Calculated properties

1. gaseous RuCl(OH), name: chloro(hydroxo)ruthenium: G0W0@ωB97X-D3(BJ)//ωB97X-D3(BJ) (remark: not checked against measurements) binding energy of occupied level 13 (counted from the highest, with levels of like energy grouped) 14.1 eV, binding energy of occupied level 14 (counted from the highest, with levels of like energy grouped) 16.8 eV, binding energy of occupied level 15 (counted from the highest, with levels of like energy grouped) 17.4 eV, binding energy of occupied level 16 (counted from the highest, with levels of like energy grouped) 24.1 eV, binding energy of occupied level 17 (counted from the highest, with levels of like energy grouped) 30.0 eV, binding energy of occupied level 18 (counted from the highest, with levels of like energy grouped) 30.7 eV
2. gaseous GeMe3(dmae), name: (2-dimethylaminoethoxy)trimethylgermane: G0W0@ωB97X-D3(BJ)//ωB97X-D3(BJ) binding energy of occupied level 13 (counted from the highest, with levels of like energy grouped) 15.5 eV, binding energy of occupied level 14 (counted from the highest, with levels of like energy grouped) 16.2 eV, binding energy of occupied level 15 (counted from the highest, with levels of like energy grouped) 16.9 eV, binding energy of occupied level 16 (counted from the highest, with levels of like energy grouped) 19.2 eV
3. gaseous MoF2(NH2), name: amidodifluoromolybdenum: G0W0@ωB97X-D3(BJ)//ωB97X-D3(BJ) (remark: not checked against measurements) binding energy of occupied level 13 (counted from the highest, with levels of like energy grouped) 35.2 eV
4. gaseous IrF3(OH), name: trifluoro(hydroxo)iridium: G0W0@ωB97X-D3(BJ)//ωB97X-D3(BJ) (remark: not checked against measurements) binding energy of occupied level 13 (counted from the highest, with levels of like energy grouped) 16.0 eV, binding energy of occupied level 14 (counted from the highest, with levels of like energy grouped) 16.1 eV, binding energy of occupied level 15 (counted from the highest, with levels of like energy grouped) 16.7 eV, binding energy of occupied level 16 (counted from the highest, with levels of like energy grouped) 16.8 eV, binding energy of occupied level 17 (counted from the highest, with levels of like energy grouped) 17.4 eV, binding energy of occupied level 18 (counted from the highest, with levels of like energy grouped) 18.3 eV
5. gaseous SiF(NH2)3, name: triaminofluorosilane: G0W0@ωB97X-D3(BJ)//ωB97X-D3(BJ) (remark: not checked against measurements) binding energy of occupied level 13 (counted from the highest, with levels of like energy grouped) 26.6 eV, binding energy of occupied level 14 (counted from the highest, with levels of like energy grouped) 27.4 eV, binding energy of occupied level 15 (counted from the highest, with levels of like energy grouped) 36.5 eV
6. gaseous CoMe(CO), name: carbonyl(methyl)cobalt: G0W0@ωB97X-D3(BJ)//ωB97X-D3(BJ) (remark: not checked against measurements) binding energy of occupied level 13 (counted from the highest, with levels of like energy grouped) 16.6 eV, binding energy of occupied level 14 (counted from the highest, with levels of like energy grouped) 19.7 eV, binding energy of occupied level 15 (counted from the highest, with levels of like energy grouped) 20.8 eV, binding energy of occupied level 16 (counted from the highest, with levels of like energy grouped) 35.6 eV
7. gaseous SnCl(NH2)2, name: diamidochlorotin: G0W0@ωB97X-D3(BJ)//ωB97X-D3(BJ) (remark: not checked against measurements) binding energy of occupied level 13 (counted from the highest, with levels of like energy grouped) 16.4 eV, binding energy of occupied level 14 (counted from the highest, with levels of like energy grouped) 16.5 eV, binding energy of occupied level 15 (counted from the highest, with levels of like energy grouped) 24.2 eV, binding energy of occupied level 16 (counted from the highest, with levels of like energy grouped) 26.3 eV, binding energy of occupied level 17 (counted from the highest, with levels of like energy grouped) 26.7 eV
8. gaseous As(NMe2)3, name: tris(dimethylamino)arsine: G0W0@ωB97X-D3(BJ)//ωB97X-D3(BJ) binding energy of occupied level 13 (counted from the highest, with levels of like energy grouped) 14.9 eV, binding energy of occupied level 14 (counted from the highest, with levels of like energy grouped) 15.3 eV, binding energy of occupied level 15 (counted from the highest, with levels of like energy grouped) 15.7 eV, binding energy of occupied level 16 (counted from the highest, with levels of like energy grouped) 16.0 eV, binding energy of occupied level 17 (counted from the highest, with levels of like energy grouped) 16.0 eV, binding energy of occupied level 18 (counted from the highest, with levels of like energy grouped) 18.0 eV
9. gaseous HfF4(OMe2), name: (dimethyl ether)tetrafluorohafnium: G0W0@ωB97X-D3(BJ)//ωB97X-D3(BJ) (remark: not checked against measurements) binding energy of occupied level 13 (counted from the highest, with levels of like energy grouped) 22.8 eV, binding energy of occupied level 14 (counted from the highest, with levels of like energy grouped) 24.9 eV, binding energy of occupied level 15 (counted from the highest, with levels of like energy grouped) 33.8 eV, binding energy of occupied level 16 (counted from the highest, with levels of like energy grouped) 35.2 eV, binding energy of occupied level 17 (counted from the highest, with levels of like energy grouped) 36.0 eV
10. gaseous NbCl5(py), name: pentachloro(pyridine)niobium: G0W0@ωB97X-D3(BJ)//ωB97X-D3(BJ) (remark: not checked against measurements) binding energy of occupied level 13 (counted from the highest, with levels of like energy grouped) 14.0 eV, binding energy of occupied level 14 (counted from the highest, with levels of like energy grouped) 14.9 eV, binding energy of occupied level 15 (counted from the highest, with levels of like energy grouped) 15.5 eV, binding energy of occupied level 16 (counted from the highest, with levels of like energy grouped) 15.8 eV, binding energy of occupied level 17 (counted from the highest, with levels of like energy grouped) 17.0 eV, binding energy of occupied level 18 (counted from the highest, with levels of like energy grouped) 17.2 eV
11. gaseous Ru(allyl)(CO)2, name: (allyl)dicarbonylruthenium: G0W0@ωB97X-D3(BJ)//ωB97X-D3(BJ) (remark: not checked against measurements) binding energy of occupied level 13 (counted from the highest, with levels of like energy grouped) 18.5 eV, binding energy of occupied level 14 (counted from the highest, with levels of like energy grouped) 18.6 eV, binding energy of occupied level 15 (counted from the highest, with levels of like energy grouped) 18.9 eV, binding energy of occupied level 16 (counted from the highest, with levels of like energy grouped) 22.0 eV, binding energy of occupied level 17 (counted from the highest, with levels of like energy grouped) 25.4 eV, binding energy of occupied level 18 (counted from the highest, with levels of like energy grouped) 34.3 eV
12. gaseous BF3(OMe2), name: (dimethyl ether)trifluoroboron: G0W0@ωB97X-D3(BJ)//ωB97X-D3(BJ) (remark: not checked against measurements) binding energy of occupied level 13 (counted from the highest, with levels of like energy grouped) 23.2 eV, binding energy of occupied level 14 (counted from the highest, with levels of like energy grouped) 25.1 eV, binding energy of occupied level 15 (counted from the highest, with levels of like energy grouped) 34.1 eV, binding energy of occupied level 16 (counted from the highest, with levels of like energy grouped) 36.6 eV, binding energy of occupied level 17 (counted from the highest, with levels of like energy grouped) 37.7 eV
13. gaseous BF3(NHMe2), name: (dimethylamine)trifluoroboron: G0W0@ωB97X-D3(BJ)//ωB97X-D3(BJ) binding energy of occupied level 13 (counted from the highest, with levels of like energy grouped) 18.6 eV, binding energy of occupied level 14 (counted from the highest, with levels of like energy grouped) 19.5 eV
14. gaseous ZrCp(OH), name: (cyclopentadienyl)(hydroxo)zirconium: G0W0@ωB97X-D3(BJ)//ωB97X-D3(BJ) (remark: not checked against measurements) binding energy of occupied level 13 (counted from the highest, with levels of like energy grouped) 29.0 eV, binding energy of occupied level 14 (counted from the highest, with levels of like energy grouped) 35.2 eV, binding energy of occupied level 15 (counted from the highest, with levels of like energy grouped) 36.3 eV
15. gaseous MnCl(CO)4, name: tetracarbonylchloromanganese: G0W0@ωB97X-D3(BJ)//ωB97X-D3(BJ) (remark: not checked against measurements) binding energy of occupied level 13 (counted from the highest, with levels of like energy grouped) 19.5 eV, binding energy of occupied level 14 (counted from the highest, with levels of like energy grouped) 19.8 eV, binding energy of occupied level 15 (counted from the highest, with levels of like energy grouped) 20.2 eV, binding energy of occupied level 16 (counted from the highest, with levels of like energy grouped) 23.7 eV, binding energy of occupied level 17 (counted from the highest, with levels of like energy grouped) 35.6 eV
16. gaseous RuCl3(OH), name: trichloro(hydroxo)ruthenium: G0W0@ωB97X-D3(BJ)//ωB97X-D3(BJ) (remark: not checked against measurements) binding energy of occupied level 13 (counted from the highest, with levels of like energy grouped) 18.1 eV, binding energy of occupied level 14 (counted from the highest, with levels of like energy grouped) 24.7 eV, binding energy of occupied level 15 (counted from the highest, with levels of like energy grouped) 25.4 eV, binding energy of occupied level 16 (counted from the highest, with levels of like energy grouped) 31.7 eV
17. gaseous MoCp2H2, name: bis(cyclopentadienyl)dihydridomolybdenum: G0W0@ωB97X-D3(BJ)//ωB97X-D3(BJ) (remark: not checked against measurements) binding energy of occupied level 13 (counted from the highest, with levels of like energy grouped) 22.6 eV, binding energy of occupied level 14 (counted from the highest, with levels of like energy grouped) 26.9 eV
18. gaseous FeI(CO)2, name: dicarbonyliodoiron: G0W0@ωB97X-D3(BJ)//ωB97X-D3(BJ) (remark: not checked against measurements) binding energy of occupied level 13 (counted from the highest, with levels of like energy grouped) 15.7 eV, binding energy of occupied level 14 (counted from the highest, with levels of like energy grouped) 16.0 eV, binding energy of occupied level 15 (counted from the highest, with levels of like energy grouped) 16.6 eV, binding energy of occupied level 16 (counted from the highest, with levels of like energy grouped) 17.0 eV, binding energy of occupied level 17 (counted from the highest, with levels of like energy grouped) 20.0 eV, binding energy of occupied level 18 (counted from the highest, with levels of like energy grouped) 20.0 eV
19. gaseous TaCl4(OCH2CF3), name: tetrachloro(2,2,2-trifluoroethoxo)tantalum: G0W0@ωB97X-D3(BJ)//ωB97X-D3(BJ) (remark: not checked against measurements) binding energy of occupied level 13 (counted from the highest, with levels of like energy grouped) 15.7 eV, binding energy of occupied level 14 (counted from the highest, with levels of like energy grouped) 15.9 eV, binding energy of occupied level 15 (counted from the highest, with levels of like energy grouped) 17.1 eV, binding energy of occupied level 16 (counted from the highest, with levels of like energy grouped) 17.4 eV, binding energy of occupied level 17 (counted from the highest, with levels of like energy grouped) 17.7 eV, binding energy of occupied level 18 (counted from the highest, with levels of like energy grouped) 19.6 eV
20. gaseous NbF4(OiPr), name: tetrafluoro(isopropoxo)niobium: G0W0@ωB97X-D3(BJ)//ωB97X-D3(BJ) (remark: not checked against measurements) binding energy of occupied level 13 (counted from the highest, with levels of like energy grouped) 16.3 eV, binding energy of occupied level 14 (counted from the highest, with levels of like energy grouped) 16.6 eV, binding energy of occupied level 15 (counted from the highest, with levels of like energy grouped) 16.7 eV, binding energy of occupied level 16 (counted from the highest, with levels of like energy grouped) 16.8 eV, binding energy of occupied level 17 (counted from the highest, with levels of like energy grouped) 17.1 eV, binding energy of occupied level 18 (counted from the highest, with levels of like energy grouped) 17.7 eV
21. gaseous PH2(hmds), name: (bis(trimethylsilyl)amino)phosphine: G0W0@ωB97X-D3(BJ)//ωB97X-D3(BJ) binding energy of occupied level 13 (counted from the highest, with levels of like energy grouped) 15.3 eV, binding energy of occupied level 14 (counted from the highest, with levels of like energy grouped) 16.6 eV, binding energy of occupied level 15 (counted from the highest, with levels of like energy grouped) 19.5 eV
22. gaseous Cu(nacnac)(CO), name: carbonyl(N,N'-dimethyl-2,4-pentanediiminato)copper: G0W0@ωB97X-D3(BJ)//ωB97X-D3(BJ) (remark: not checked against measurements) binding energy of occupied level 13 (counted from the highest, with levels of like energy grouped) 13.7 eV, binding energy of occupied level 14 (counted from the highest, with levels of like energy grouped) 13.8 eV, binding energy of occupied level 15 (counted from the highest, with levels of like energy grouped) 14.3 eV, binding energy of occupied level 16 (counted from the highest, with levels of like energy grouped) 14.5 eV, binding energy of occupied level 17 (counted from the highest, with levels of like energy grouped) 15.1 eV, binding energy of occupied level 18 (counted from the highest, with levels of like energy grouped) 15.4 eV
23. gaseous BH(tBu)2, name: bis(tert-butyl)borane: G0W0@ωB97X-D3(BJ)//ωB97X-D3(BJ) (remark: not checked against measurements) binding energy of occupied level 13 (counted from the highest, with levels of like energy grouped) 22.2 eV, binding energy of occupied level 14 (counted from the highest, with levels of like energy grouped) 25.2 eV
24. gaseous MnI(CO)4, name: tetracarbonyliodomanganese: G0W0@ωB97X-D3(BJ)//ωB97X-D3(BJ) (remark: not checked against measurements) binding energy of occupied level 13 (counted from the highest, with levels of like energy grouped) 19.5 eV, binding energy of occupied level 14 (counted from the highest, with levels of like energy grouped) 19.9 eV, binding energy of occupied level 15 (counted from the highest, with levels of like energy grouped) 20.6 eV, binding energy of occupied level 16 (counted from the highest, with levels of like energy grouped) 35.5 eV